At the r²SCAN+rVV10//rev-vdW-DF2 level, HCOOH(ads) → COOH(ads) + H(ads) on Mo(110) at a Cl precoverage of 5.3 nm⁻² (supercell area of 1.12 nm²) (remark: the same calculation in rev-vdW-DF2 missed its lab check on clean surfaces' barriers; the barrier may be too high, as the path starts above the reactants' lowest state; the layer rearranges into a higher form than its reference, and a lower one may exist; any barrier to entering the layer is left out) shows an ETS relative to the gas-phase reactant of -0.94 eV.